[r2SCAN+rVV10] InS₄Sb (No. 10): density = 4.39 g/cm³, energy above competing phases = 68 meV/atom, cohesive energy = 3.33 eV/atom
[r²SCAN] Ta5Ge3B (P63/mcm): density = 13.82 g/cm³, energy above competing phases = 12 meV/atom, cohesive energy = 6.86 eV/atom, states at Fermi level = 0.43 per eV per atom
[r²SCAN] CuNaO₂ (No. 12): density = 4.32 g/cm³, cohesive energy = 3.82 eV/atom
[r²SCAN] Ru₂SiV (No. 225): density = 9.11 g/cm³, energy above competing phases = -76 meV/atom, cohesive energy = 6.13 eV/atom, states at Fermi level = 0.51 per eV per atom